DFT results

An isolated sheet of RhTeBr (space group P21/m) (1 ML) was studied in r²SCAN+D3(BJ), where its ionization potential equals 6.17 eV.

The (010) surface plane of SnBiSe3 (space group P21/m) (8.1-Å-thick slab) was studied in LDA, where its ionization potential equals 5.19 eV.

Within HSE12s, the (100) surface plane of GaAl3BAs5 (space group Imm2) (3.9-Å-thick slab) is found to have an ionization potential of 5.75 eV.

Within rVV10, a sheet of Hf2SSe3 (space group P2/m) (1 layer) is found to have an ionization potential of 5.80 eV.

Within PBEsol, the (11-20) surface of LaLuO3 (space group P63/mmc) (3.8 Å film) is found to have an ionization potential of 4.88 eV.

The (101) surface plane of LaTaO4 (lanthanum orthotantalate) (space group I41/a) (9.7-Å-thick slab) was studied in HSEsol, where its ionization potential equals 6.31 eV.

The (11-20) surface plane of In4AlAs3Sb2 (space group R3m) (8.7-Å-thick slab) was studied in HSE06, where its ionization potential equals 5.19 eV.

The (110) surface plane of cubic potassium germanium fluoride (5.8-Å-thick slab) was studied in PBEsol, where its ionization potential equals 8.58 eV.